DFT results

crystal, system, theory, remark, result
unsupported (111) nanosheet comprising 5 cationic layers of m-ZrO2 (P21/c), "pristine surfaces, 2D lattice optimized, areas of the initial as-cut cell", r2SCAN+rVV10, not checked against measurements, "d_1,2 (cation layers numbered from the surface, mean of both surfaces) 2.859 Å; d_2,3 (cation layers numbered from the surface, mean of both surfaces) 2.881 Å"
antipolar Pbca Hf0.5Zr0.5O2 (100) slab in vacuum (12 cation layers), "10.0 x 5.2 x 5.1 Å reference cell for hkl, interleaved Hf and Zr planes, uncovered surfaces", r2SCAN+rVV10, not checked against measurements, "d_1,2 (cation layers numbered from the surface, mean of both surfaces) 2.261 Å; d_2,3 (cation layers numbered from the surface, mean of both surfaces) 2.702 Å; d_3,4 (cation layers numbered from the surface, mean of both surfaces) 2.309 Å; d_4,5 (cation layers numbered from the surface, mean of both surfaces) 2.698 Å; d_5,6 (cation layers numbered from the surface, mean of both surfaces) 2.310 Å; d_6,7 (cation layers numbered from the surface, mean of both surfaces) 2.697 Å"
"substrate-free HfO2 film 8 cation layers thick, cut parallel to the (100) plane of the tetragonal P42/nmc crystal", "indexed with a = 3.6 Å, b = 3.6 Å, c = 5.2 Å, coverage of 1 H2O per 37 Å² on each surface", r2SCAN+rVV10, not checked against measurements; it may have no barrier to the lower form; sensitive to the arrangement of H; only metastable, "out-of-plane distance between metal-ion layers 1 and 2, numbered from the termination with the higher vacuum level 1.628 Å; out-of-plane distance between metal-ion layers 2 and 3, numbered from the termination with the higher vacuum level 1.859 Å; out-of-plane distance between metal-ion layers 3 and 4, numbered from the termination with the higher vacuum level 1.755 Å; out-of-plane distance between metal-ion layers 4 and 5, numbered from the termination with the higher vacuum level 1.831 Å; out-of-plane distance between metal-ion layers 5 and 6, numbered from the termination with the higher vacuum level 1.697 Å; out-of-plane distance between metal-ion layers 6 and 7, numbered from the termination with the higher vacuum level 2.004 Å"